Simulation summary

At the HSE06 level, an O-vacancy defect near the SiO2/Si0.25Ge0.75(001) interface, Si0.25Ge0.75 strain-free (d = 4.0 Å from interface 1 into a-SiO2, local coordination 2 × Si) (remark: one site in one model; one charge is only metastable; this method missed its lab check) shows an Et − Ev (+1/0), Si0.25Ge0.75 of -2.80 eV, an Ec − E(+1/0), Si0.25Ge0.75 of 3.63 eV, an Et − Ev (+1/0), a-SiO2 of 1.55 eV and an E_CBM(a-SiO2) − ε(+1/0) of 5.92 eV.